{"formula": "Mg3Cu2Zn2P4", "sg": "P-3m1, No. 164", "case": "neutral Cu-on-Zn antisite defect (CuZn), 33 atoms/cell", "xc": "r²SCAN+D3(BJ)-ATM", "DOS near EF (about ±0.4 eV) [states/eV per atom]": 0.102}